Relaxed structures from a DFT study of As on Si's site next to Pt on Si's site in Si (Fd-3m)

They can include metastable forms and reference structures, such as a clean host or a free molecule. Learned potentials proposed many of the starting structures, and made any amorphous part.

A periodic cell (AsPtSi254, charge -1), relaxed in HSE06:
256
Lattice="-10.8781 10.8781 10.8781 10.8781 -10.8781 10.8781 10.8781 10.8781 -10.8781" pbc="T T T"
Si 10.817 8.186 -8.183
Si 9.524 6.793 -6.777
Si 14.917 6.835 -6.564
Si 8.152 8.159 -5.442
Si 5.435 10.887 -5.437
Si 12.279 6.68 -4.215
Si 6.797 6.796 -4.078
Si 4.078 9.525 -4.076
Si 9.537 9.502 -4.094
Si 6.797 12.243 -4.075
Si 4.078 14.964 -4.072
Si 10.949 8.103 -2.817
Si 5.434 2.71 -2.712
Si 8.155 5.43 -2.721
Si 13.572 5.41 -2.738
Si 5.44 8.162 -2.721
Si 2.722 10.89 -2.711
Si 8.173 10.873 -2.734
Si 5.439 13.604 -2.709
Si 2.722 16.324 -2.705
Si 6.795 4.078 -1.357
Si 12.242 4.06 -1.356
Si 4.081 6.801 -1.361
Si 9.549 6.803 -1.406
Si 1.363 9.52 -1.36
Si 6.807 9.521 -1.367
Si 4.077 1.353 -1.344
Si 4.078 12.253 -1.343
Si 1.364 14.972 -1.336
Si 5.422 -0.01 0.037
Si 2.719 2.743 -0.014
Si 8.155 2.717 0.002
Si 13.593 2.706 0.005
Si 0.005 5.448 -0.001
Si 5.439 5.441 0
Si 10.88 5.437 -0.018
Si 2.723 8.161 0
Si 8.179 8.152 -0.028
Si 0.006 10.879 0.002
Si 5.446 10.881 -0.002
Si 2.725 13.619 0.03
Si 0.011 16.335 0.037
Si 1.343 1.401 1.334
Si 14.954 4.089 1.343
Si 6.812 6.803 1.345
Si 12.241 6.804 1.336
Si 9.53 9.519 1.334
Si 4.064 -1.374 1.418
Si 9.521 -1.36 1.364
Si 14.954 -1.363 1.363
Si 6.8 1.359 1.37
Si 12.239 1.352 1.365
Si 17.662 1.369 1.353
Si 4.081 4.084 1.363
Si 9.521 4.084 1.352
Si 1.364 6.803 1.363
Si -1.351 9.518 1.366
Si 4.085 9.52 1.358
Si 1.361 12.236 1.363
Si 6.798 12.244 1.362
Si -1.358 14.957 1.37
Si 4.061 14.994 1.413
Si 1.375 17.693 1.418
Si 10.88 -2.723 2.722
Si 16.314 -2.721 2.723
Si 8.169 0.001 2.724
Si 13.597 -0.003 2.726
Si 19.012 0.012 2.713
Si 2.693 0.062 2.696
Si -0.011 2.745 2.713
Si 5.433 2.717 2.725
Si 10.883 2.725 2.715
Si 16.306 2.733 2.713
Si 2.722 5.444 2.723
Si 8.161 5.441 2.713
Si 13.596 5.447 2.706
Si 0.004 8.16 2.726
Si 5.449 8.158 2.712
Si 10.882 8.159 2.703
Si 2.724 10.877 2.722
Si 8.169 10.875 2.706
Si 0 13.587 2.724
Si 5.438 13.605 2.728
Si -2.716 16.324 2.724
Si 5.384 -2.732 2.837
Si 2.732 16.37 2.834
Si 9.519 -4.078 4.083
Si 12.238 -1.359 4.084
Si 17.669 -1.356 4.082
As 1.281 -1.281 4.058
Si 6.809 -1.339 4.093
Si -1.417 1.418 4.058
Si 4.086 1.356 4.101
Si 9.527 1.37 4.079
Si 14.955 1.368 4.078
Si 1.357 4.088 4.082
Si 6.803 4.083 4.078
Si 12.243 4.088 4.074
Si -1.367 6.803 4.078
Si 4.086 6.802 4.079
Si 9.525 6.802 4.071
Si 1.36 9.519 4.084
Si 6.808 9.518 4.072
Si -1.369 12.229 4.08
Si 4.079 12.238 4.083
Si 1.34 14.946 4.092
Si 8.162 -2.718 5.445
Si 13.599 -2.717 5.439
Si 10.882 0.008 5.444
Si -0.083 0.084 5.424
Si 2.72 2.728 5.437
Si 13.598 2.728 5.441
Si -2.755 2.756 5.442
Si 8.199 2.759 5.44
Si -0.008 5.444 5.441
Si 5.445 5.441 5.441
Si 10.896 5.458 5.437
Si -2.728 8.159 5.441
Si 2.718 8.158 5.439
Si 8.165 8.159 5.436
Si -0.007 10.874 5.444
Si 5.444 10.875 5.433
Si -2.758 13.558 5.44
Si 2.719 13.594 5.445
Si -5.44 16.313 5.441
Si 5.466 -5.466 5.476
Pt 2.664 -2.66 5.5
Si 5.515 0.064 5.464
Si -0.062 16.242 5.463
Si 4.199 -1.396 6.669
Si 6.821 -4.086 6.818
Si 12.238 -4.077 6.793
Si 9.522 -1.354 6.8
Si 1.378 1.343 6.784
Si 6.857 1.417 6.802
Si 12.241 1.371 6.805
Si -1.364 4.082 6.803
Si 4.083 4.082 6.8
Si 9.547 4.108 6.802
Si -4.085 6.801 6.806
Si 1.354 6.801 6.803
Si 6.807 6.801 6.8
Si 12.248 6.807 6.805
Si -6.806 9.509 6.805
Si -1.37 9.516 6.806
Si 4.078 9.519 6.793
Si 9.526 9.515 6.8
Si -4.107 12.21 6.802
Si 1.355 12.234 6.8
Si 6.806 12.229 6.797
Si -1.415 14.901 6.802
Si 4.087 14.935 6.818
Si -6.8 14.951 6.8
Si 13.6 -5.432 8.15
Si 5.469 -2.691 8.141
Si 2.777 -0.066 8.064
Si 0.006 2.707 8.144
Si 5.433 8.157 8.15
Si 8.178 -5.444 8.163
Si 10.882 -2.716 8.156
Si 8.169 0.011 8.163
Si 5.449 2.725 8.158
Si 10.887 2.735 8.171
Si -2.725 5.44 8.17
Si 2.717 5.439 8.157
Si 8.169 5.445 8.166
Si -5.445 8.157 8.173
Si -0.011 8.157 8.168
Si 10.883 8.159 8.167
Si -8.158 10.874 8.167
Si -2.734 10.87 8.172
Si 2.717 10.874 8.156
Si 8.161 10.873 8.156
Si -0.01 13.588 8.162
Si 5.446 13.579 8.163
Si 1.383 -1.381 9.446
Si 9.515 -9.514 9.514
Si 6.799 -6.799 9.513
Si 12.238 -6.785 9.507
Si 4.076 -4.075 9.461
Si 9.527 -4.075 9.521
Si 6.82 -1.363 9.523
Si 4.076 1.332 9.475
Si -1.355 1.356 9.511
Si 9.527 1.365 9.522
Si -4.087 4.088 9.538
Si 1.358 4.073 9.511
Si 6.801 4.085 9.521
Si -6.801 6.802 9.541
Si -1.375 6.801 9.536
Si 4.078 6.798 9.517
Si 9.526 6.802 9.534
Si -9.517 9.518 9.533
Si -4.093 9.515 9.542
Si 1.358 9.516 9.518
Si 6.786 9.519 9.507
Si -1.365 12.23 9.522
Si 4.076 12.23 9.521
Si 5.426 -5.425 10.848
Si 2.725 -2.724 10.842
Si 0.023 -0.022 10.833
Si 10.871 -10.87 10.875
Si 8.155 -8.154 10.876
Si 8.173 -2.714 10.884
Si 5.442 -0.001 10.86
Si -2.716 2.717 10.877
Si 2.727 2.702 10.852
Si 8.162 2.724 10.88
Si -5.447 5.447 10.913
Si -0.002 5.433 10.877
Si 5.438 5.44 10.879
Si -8.162 8.162 10.906
Si -2.741 8.154 10.91
Si 2.718 8.156 10.878
Si 8.136 8.16 10.864
Si -0.001 10.873 10.88
Si 5.432 10.873 10.878
Si 9.51 -6.783 12.231
Si 6.79 -4.075 12.221
Si 4.076 -1.362 12.215
Si 1.36 1.349 12.212
Si 6.796 1.358 12.23
Si -1.365 4.082 12.241
Si 4.076 4.068 12.224
Si 1.359 6.794 12.237
Si 6.795 6.798 12.241
Si 9.478 9.536 12.212
Si -4.117 6.818 12.293
Si 8.146 -5.427 13.591
Si 5.432 -2.717 13.584
Si 2.72 -0.003 13.582
Si 8.154 -0.004 13.593
Si 0.003 2.711 13.584
Si 5.438 2.719 13.592
Si -2.726 5.441 13.607
Si 2.721 5.431 13.591
Si 4.071 -4.07 14.95
Si 1.361 -1.36 14.948
Si 4.077 1.354 14.95
Si 6.775 -6.774 14.953
Si 6.791 -1.364 14.952
Si -1.35 1.351 14.952
Si -4.068 4.069 14.969
Si 1.361 4.071 14.95
Si 6.796 4.076 14.957
Si 4.077 6.793 14.958
Si 5.423 -5.422 16.32
Si 2.716 -2.715 16.315
Si 0.006 -0.005 16.315
Si 5.421 -0.017 16.315
Si -2.707 2.707 16.316
Si 2.72 2.714 16.314
Si 0.004 5.435 16.311
Si 1.364 1.354 17.678
Si -1.351 4.073 17.675
Si 0.006 2.718 19.034

A periodic cell (AsPtSi254, charge +1), relaxed in DD-r2SCAN (8.5% exact exchange):
256
Lattice="-10.8755 10.8755 10.8755 10.8755 -10.8755 10.8755 10.8755 10.8755 -10.8755" pbc="T T T"
Si 12.228 9.509 -6.96
Si 9.508 12.23 -6.802
Si 5.438 5.439 -5.437
Si 10.877 5.442 -5.444
Si 8.16 8.159 -5.444
Si 5.436 10.874 -5.435
Si 8.155 13.594 -5.439
Si 4.077 4.077 -4.077
Si 9.517 4.082 -4.079
Si 14.953 4.079 -4.079
Si 6.8 6.798 -4.079
Si 12.235 6.828 -4.109
Si 4.078 9.511 -4.075
Si 9.546 9.517 -4.11
Si 6.798 12.235 -4.079
Si 5.436 2.718 -2.72
Si 10.87 2.722 -2.717
Si 16.313 2.72 -2.718
Si 2.721 5.417 -2.699
Si 8.157 5.438 -2.719
Si 13.597 5.458 -2.74
Si 5.44 8.152 -2.717
Si 10.882 8.163 -2.728
Si 2.72 10.872 -2.718
Si 8.176 10.879 -2.74
Si 5.438 13.595 -2.718
Si 9.508 1.361 -1.353
Si 14.951 1.362 -1.361
Si 6.794 4.076 -1.359
Si 12.234 4.092 -1.373
Si 4.079 6.79 -1.353
Si 9.518 6.8 -1.366
Si 1.36 9.514 -1.359
Si 6.81 9.516 -1.373
Si 4.08 12.233 -1.361
Si 1.364 14.943 -1.364
Si 4.076 17.656 -1.375
Si 1.36 4.047 -1.329
Si 5.374 0.006 0.046
Si 10.873 0.002 0
Si 16.308 0.004 0.001
Si 2.724 2.656 0.046
Si 8.145 2.719 0.008
Si 13.594 2.728 -0.009
Si 19.036 2.712 0.003
Si 0.006 5.428 0.007
Si 5.437 5.427 0.008
Si 10.876 5.441 -0.006
Si 2.72 8.155 0
Si 8.159 8.158 -0.006
Si 0.012 10.871 0.013
Si 5.446 10.875 -0.009
Si 2.722 13.59 0.001
Si 5.431 16.317 0.003
Si 2.675 18.994 -0.038
Si 1.338 17.638 1.339
Si 9.516 -1.358 1.361
Si 14.953 -1.352 1.367
Si 1.353 1.197 1.354
Si 6.784 1.352 1.378
Si 12.236 1.363 1.354
Si 17.669 1.36 1.36
Si -1.33 4.047 1.36
Si 4.07 4.066 1.377
Si 9.517 4.08 1.358
Si 14.954 4.081 1.355
Si 1.36 6.797 1.361
Si 6.798 6.799 1.358
Si 12.236 6.798 1.357
Si -1.359 9.514 1.361
Si 4.081 9.517 1.354
Si 9.516 9.517 1.357
Si 1.366 12.234 1.367
Si 6.8 12.235 1.355
Si -1.364 14.943 1.365
Si 4.079 14.951 1.36
Si 5.374 -2.674 2.725
Si 10.873 -2.719 2.721
Si 16.308 -2.718 2.723
Si 8.163 0.005 2.724
Si 13.593 0.004 2.723
Si 19.026 -0.006 2.712
Si 0.045 2.656 2.725
Si 10.879 2.72 2.715
Si 16.311 2.721 2.718
Si 5.529 2.811 2.733
Si -2.7 5.417 2.722
Si 2.723 5.445 2.724
Si 13.596 5.439 2.716
Si 8.189 5.47 2.714
Si -0.001 8.155 2.721
Si 5.439 8.16 2.715
Si 10.888 8.169 2.715
Si -2.719 10.872 2.721
Si 2.722 10.874 2.723
Si 8.157 10.878 2.716
Si 0 13.59 2.723
Si 5.439 13.593 2.718
Si 2.712 16.307 2.712
Si -0.039 18.994 2.676
Pt 2.8 0.081 2.801
Si 9.508 -4.072 4.08
Si 14.951 -4.08 4.081
Si 12.236 -1.365 4.082
Si 17.669 -1.359 4.079
Si 6.784 -1.341 4.071
Si 9.525 1.362 4.081
Si 14.954 1.36 4.079
Si -4.078 4.077 4.078
Si 1.377 4.066 4.071
Si 6.857 4.139 4.111
Si 12.238 4.077 4.074
Si -1.353 6.79 4.08
Si 4.081 6.807 4.081
Si 9.536 6.818 4.08
Si -4.076 9.511 4.079
Si 1.354 9.517 4.082
Si 6.795 9.52 4.074
Si -1.362 12.233 4.081
Si 4.078 12.236 4.079
Si 1.359 14.951 4.079
Si -1.376 17.656 4.077
Si 4.073 17.666 4.073
As 4.208 1.49 4.208
Si 10.87 -5.436 5.441
Si 2.724 -2.674 5.375
Si 8.145 -2.711 5.438
Si 13.594 -2.728 5.447
Si 0.045 0.006 5.375
Si 10.878 -0.004 5.439
Si 8.185 2.73 5.449
Si 13.594 2.716 5.435
Si -5.437 5.439 5.439
Si 0.007 5.427 5.438
Si 10.884 5.439 5.431
Si 5.449 5.467 5.449
Si -2.718 8.152 5.441
Si 2.714 8.16 5.439
Si 8.157 8.165 5.431
Si -5.436 10.874 5.437
Si -0.009 10.875 5.447
Si 5.434 10.876 5.435
Si -2.719 13.595 5.439
Si 2.717 13.593 5.44
Si 5.436 16.312 5.437
Si 5.529 0.015 5.529
Si 2.733 2.811 5.53
Si 9.517 -6.798 6.801
Si 6.794 -4.078 6.795
Si 12.234 -4.092 6.811
Si 9.517 -1.361 6.799
Si 4.07 -1.341 6.785
Si 1.377 1.352 6.785
Si 12.238 1.355 6.796
Si -1.36 4.076 6.795
Si 9.534 4.087 6.806
Si 14.956 4.072 6.791
Si -4.079 6.799 6.801
Si 1.358 6.799 6.799
Si 6.806 6.816 6.806
Si 12.239 6.793 6.787
Si -1.374 9.516 6.811
Si 4.073 9.52 6.796
Si 9.511 9.521 6.787
Si -4.08 12.235 6.799
Si 1.354 12.235 6.8
Si 6.791 12.238 6.791
Si 6.857 1.392 6.857
Si 4.11 4.138 6.857
Si 5.437 -2.711 8.146
Si 0.007 2.719 8.146
Si 13.591 5.427 8.146
Si 10.861 8.142 8.131
Si 8.145 10.873 8.146
Si 10.877 -8.163 8.161
Si 8.157 -5.438 8.157
Si 10.876 -2.725 8.16
Si 2.723 0.005 8.163
Si 8.189 -0.005 8.189
Si 5.449 2.73 8.186
Si 10.884 2.712 8.158
Si -2.72 5.438 8.157
Si 8.156 5.437 8.156
Si 2.714 5.47 8.189
Si -5.445 8.159 8.161
Si -0.007 8.158 8.16
Si 5.43 8.165 8.158
Si -2.741 10.879 8.177
Si 2.715 10.878 8.157
Si 6.8 -6.798 9.517
Si 4.079 -4.072 9.509
Si 9.518 -4.085 9.519
Si 1.36 -1.358 9.516
Si 6.798 -1.361 9.518
Si -1.353 1.361 9.509
Si 4.081 1.362 9.525
Si 9.536 1.361 9.537
Si -4.079 4.082 9.517
Si 1.358 4.08 9.518
Si 6.806 4.087 9.535
Si -1.367 6.8 9.519
Si 4.079 6.818 9.537
Si 9.511 6.793 9.512
Si -4.11 9.517 9.547
Si 1.357 9.517 9.517
Si 6.786 9.521 9.512
Si 12.214 9.496 9.482
Si -6.803 12.23 9.509
Si 9.5 12.234 9.5
Si 10.837 10.832 10.838
Si 5.44 -5.436 10.871
Si 2.72 -2.719 10.874
Si 8.159 -2.725 10.877
Si -0.001 0.002 10.874
Si 5.439 -0.004 10.879
Si -2.718 2.722 10.871
Si 2.714 2.72 10.879
Si 8.157 2.712 10.884
Si -0.007 5.441 10.877
Si 5.43 5.439 10.884
Si 10.86 5.412 10.861
Si 8.131 8.142 10.861
Si -2.729 8.163 10.882
Si 2.714 8.169 10.888
Si 6.81 -4.092 12.235
Si 4.081 -1.365 12.236
Si 1.354 1.363 12.236
Si 6.795 1.355 12.239
Si -1.374 4.092 12.235
Si 4.073 4.077 12.239
Si -4.11 6.828 12.236
Si 1.357 6.798 12.236
Si 6.786 6.793 12.24
Si -6.96 9.51 12.229
Si 9.481 9.496 12.215
Si 5.446 -2.728 13.594
Si 2.722 0.004 13.593
Si -0.009 2.728 13.594
Si 5.434 2.716 13.595
Si 2.715 5.439 13.597
Si 8.145 5.427 13.592
Si -2.741 5.458 13.598
Si 4.08 -4.08 14.952
Si 1.366 -1.352 14.953
Si -1.362 1.362 14.952
Si 4.078 1.36 14.955
Si -4.08 4.079 14.954
Si 1.354 4.081 14.954
Si 6.79 4.072 14.957
Si 2.722 -2.718 16.309
Si 0 0.004 16.309
Si -2.718 2.72 16.314
Si 2.717 2.721 16.312
Si 4.079 -1.359 17.67
Si 1.359 1.36 17.67
Si 2.712 -0.006 19.027

A periodic cell (AsPtSi254, net moment 1 μB), relaxed in DD-r2SCAN (8.5% exact exchange):
256
Lattice="-10.8755 10.8755 10.8755 10.8755 -10.8755 10.8755 10.8755 10.8755 -10.8755" pbc="T T T"
Si 10.88 8.172 -8.167
Si 8.158 10.872 -8.159
Si 9.524 6.813 -6.792
Si 9.544 12.198 -6.796
Si 10.938 10.809 -5.461
Pt 13.519 8.123 -5.364
Si 8.148 8.153 -5.435
Si 5.438 10.875 -5.435
Si 8.176 13.571 -5.44
Si 14.936 4.113 -4.089
Si 6.787 6.797 -4.075
Si 4.076 9.521 -4.073
Si 9.529 9.5 -4.091
Si 6.803 12.228 -4.076
Si 4.082 14.952 -4.077
As 12.119 6.709 -3.964
Si 16.3 2.743 -2.723
Si 8.128 5.429 -2.707
Si 5.433 8.16 -2.714
Si 2.719 10.885 -2.708
Si 8.167 10.865 -2.721
Si 5.442 13.593 -2.716
Si 2.72 16.314 -2.72
Si 13.574 5.377 -2.639
Si 10.785 8.143 -2.629
Si 14.952 1.366 -1.362
Si 6.779 4.07 -1.35
Si 4.074 6.8 -1.357
Si 1.36 9.522 -1.353
Si 6.794 9.519 -1.356
Si 12.246 9.5 -1.374
Si 1.359 14.957 -1.359
Si 12.209 4.034 -1.307
Si 9.455 6.77 -1.3
Si 4.076 12.251 -1.345
Si 16.313 0.003 -0.004
Si 21.747 0.001 -0.003
Si 2.717 2.727 -0.012
Si 8.154 2.719 0.002
Si 13.596 2.695 0.029
Si 0.001 5.435 0.003
Si 5.427 5.439 0.007
Si 10.863 5.429 0.027
Si 16.306 5.441 -0.007
Si 2.717 8.16 0.005
Si 8.121 8.161 0.035
Si 13.591 8.153 0.007
Si 0.002 10.885 0.009
Si 5.436 10.885 0.005
Si 10.877 10.865 -0.012
Si 2.719 13.621 0.021
Si 1.361 1.369 1.341
Si 12.234 1.343 1.377
Si 6.799 1.359 1.357
Si 17.673 1.36 1.36
Si -1.359 4.073 1.362
Si 4.073 4.076 1.362
Si 9.506 4.071 1.377
Si 14.954 4.08 1.362
Si 1.36 6.796 1.363
Si 6.773 6.795 1.383
Si 12.231 6.797 1.368
Si -1.353 9.518 1.366
Si 4.076 9.521 1.363
Si 9.512 9.519 1.362
Si 6.791 12.249 1.365
Si 1.36 12.251 1.37
Si -1.358 14.961 1.36
Si 4.068 14.997 1.394
Si 1.351 17.683 1.351
Si 5.47 -2.678 2.687
Si 2.728 0.013 2.685
Si 8.179 0.01 2.708
Si 13.597 -0.011 2.729
Si 0.003 2.708 2.719
Si 5.439 2.719 2.717
Si 10.881 2.718 2.727
Si 16.315 2.718 2.72
Si 2.715 5.434 2.723
Si 8.149 5.439 2.729
Si 13.597 5.439 2.723
Si 0.003 8.156 2.723
Si 5.422 8.16 2.734
Si 10.87 8.16 2.723
Si -2.716 10.879 2.718
Si 2.718 10.884 2.722
Si 8.151 10.884 2.72
Si 0.004 13.618 2.732
Si 5.43 13.617 2.727
Si -2.712 16.317 2.726
Si 2.721 16.403 2.768
Si 1.462 -1.417 4.02
Si 9.518 -4.076 4.079
Si 4.066 -3.885 4.095
Si 12.235 -1.366 4.083
Si 17.671 -1.359 4.077
Si 6.827 -1.339 4.064
Si 4.087 1.352 4.069
Si 9.525 1.363 4.083
Si 14.955 1.359 4.08
Si -4.066 4.065 4.08
Si 1.359 4.069 4.081
Si 6.795 4.076 4.083
Si 12.239 4.081 4.082
Si -1.359 6.793 4.077
Si 4.069 6.794 4.087
Si 9.513 6.8 4.082
Si -4.076 9.516 4.078
Si 1.361 9.519 4.079
Si 6.793 9.521 4.08
Si -1.358 12.242 4.079
Si 4.075 12.246 4.081
Si 1.37 14.988 4.096
Si 5.391 -5.351 5.436
Si 10.876 -5.438 5.436
Si 16.309 -5.437 5.435
Si 8.161 -2.712 5.435
Si 13.595 -2.721 5.441
Si 5.472 0.013 5.426
Si 10.879 -0.001 5.442
Si 2.724 2.705 5.432
Si 8.168 2.727 5.439
Si 13.597 2.719 5.44
Si -5.43 5.43 5.437
Si 0 5.431 5.437
Si 5.433 5.434 5.441
Si 10.878 5.442 5.439
Si -2.717 8.154 5.436
Si 2.714 8.157 5.442
Si 8.151 8.16 5.439
Si 13.591 8.155 5.437
Si 0.001 10.878 5.436
Si 5.434 10.884 5.438
Si -2.749 13.57 5.436
Si 2.714 13.604 5.442
Si -0.081 16.252 5.458
Si 4.138 -1.421 6.69
Si 9.516 -6.794 6.797
Si 14.949 -6.795 6.793
Si 6.807 -4.069 6.805
Si 12.234 -4.076 6.798
Si 9.519 -1.358 6.801
Si 1.371 1.329 6.784
Si 6.815 1.369 6.795
Si 12.237 1.361 6.8
Si -1.354 4.066 6.797
Si 4.075 4.069 6.797
Si 9.522 4.084 6.798
Si -4.074 6.793 6.796
Si 1.359 6.792 6.797
Si 6.793 6.796 6.797
Si 12.234 6.799 6.798
Si -1.356 9.515 6.793
Si 4.077 9.518 6.794
Si 9.509 9.522 6.797
Si -4.097 12.218 6.798
Si 1.357 12.237 6.799
Si 6.786 12.25 6.797
Si -1.413 14.909 6.822
Si 2.741 -0.07 8.09
Si 0.011 2.698 8.145
Si 10.874 -8.156 8.154
Si 8.162 -5.434 8.157
Si 13.593 -5.433 8.154
Si 5.449 -2.705 8.151
Si 10.878 -2.716 8.162
Si 8.159 0.001 8.16
Si 5.437 2.708 8.153
Si 10.877 2.72 8.158
Si -2.715 5.431 8.156
Si 2.719 5.431 8.156
Si 8.153 5.435 8.155
Si -5.437 8.152 8.153
Si 0.004 8.155 8.152
Si 5.433 8.156 8.153
Si 10.87 8.16 8.154
Si -2.719 10.87 8.15
Si 2.72 10.878 8.155
Si 8.148 10.884 8.154
Si -5.447 13.594 8.151
Si -0.011 13.578 8.167
Si 9.513 -9.514 9.514
Si 6.797 -6.79 9.514
Si 12.233 -6.791 9.509
Si 4.072 -4.062 9.507
Si 9.52 -4.078 9.521
Si 6.808 -1.361 9.526
Si 4.076 1.32 9.485
Si -1.357 1.356 9.513
Si 9.518 1.361 9.519
Si -4.081 4.08 9.521
Si 1.359 4.065 9.51
Si 6.794 4.073 9.515
Si -6.798 6.799 9.515
Si -1.353 6.793 9.509
Si 4.079 6.793 9.515
Si 9.511 6.798 9.512
Si -4.074 9.513 9.507
Si 1.363 9.515 9.512
Si 6.79 9.518 9.51
Si 12.231 9.517 9.513
Si -6.802 12.238 9.507
Si -1.367 12.223 9.523
Si 8.154 -8.155 10.874
Si 8.165 -2.719 10.883
Si 5.44 -0.004 10.873
Si -2.719 2.719 10.875
Si 2.72 2.695 10.854
Si 8.157 2.72 10.877
Si -5.44 5.446 10.881
Si 0.001 5.431 10.871
Si 5.439 5.433 10.875
Si 10.875 5.442 10.871
Si -8.155 8.163 10.871
Si -2.708 8.157 10.864
Si 2.72 8.154 10.873
Si 8.148 8.156 10.867
Si -5.428 10.885 10.854
Si 0.006 10.87 10.875
Si 6.795 -4.079 12.233
Si 4.079 -1.359 12.236
Si 1.357 1.352 12.228
Si 6.796 1.36 12.234
Si -1.364 4.08 12.236
Si 4.076 4.064 12.221
Si -4.066 6.804 12.222
Si 1.36 6.793 12.23
Si 6.798 6.796 12.236
Si -6.784 9.537 12.207
Si -1.35 9.513 12.229
Si 4.078 9.516 12.232
Si 9.505 9.515 12.224
Si 8.156 -5.442 13.593
Si 5.44 -2.719 13.594
Si 2.716 0 13.593
Si -0.003 2.717 13.589
Si 5.436 2.718 13.591
Si -2.725 5.446 13.596
Si 2.719 5.429 13.585
Si 0.004 8.152 13.593
Si 5.437 8.156 13.592
Si 1.358 4.076 14.949
Si 4.076 6.795 14.948
Si 4.084 -4.08 14.956
Si 1.354 -1.355 14.955
Si -1.374 1.375 14.955
Si 4.076 1.359 14.952
Si -4.111 4.12 14.963
Si 6.794 4.08 14.952
Si -0.01 0.009 16.312
Si 5.427 -0.011 16.31
Si -2.739 2.745 16.313
Si 2.716 2.719 16.31
Si 4.073 -1.366 17.672
Si 1.357 1.36 17.67
Si 2.714 -0.002 19.028
